compound  space group  system  functional  result
MgNb3O8  Cm  -  HSE06  calculated E_gap 0.7 eV
silver zinc indium sulfide (AgZn3InS5)  P1, triclinic  neutral S vacancy, S-rich growth conditions  r2SCAN  formation enthalpy 2.5 eV